Li2Pd13 [P-1] by DFT-r2SCAN -> largest atomic magnetic moment 0.34 Bohr magnetons, μ0M 0.21 T, Fermi-level spin polarization magnitude 56 %, lowest energy among non-FM spin configurations, referenced to FM 5 meV per magnetic atom
Bi3Gd [P6_3/mmc] by r2SCAN+rVV10 -> magnetic moment 0.00 μ_B/atom
NbMgN2 [P6_3/mmc] by DFT-r2SCAN -> largest atomic magnetic moment 0.30 Bohr magnetons, μ0M 0.00 T, Fermi-level spin polarization magnitude 0.00 %, lowest energy among non-FM spin configurations, referenced to FM -5 meV per magnetic atom
AlCo2Si2 [P-3m1], (0001)-oriented surface, spin polarization neglected by DFT-r2SCAN -> surface formation energy 1.78 J/m²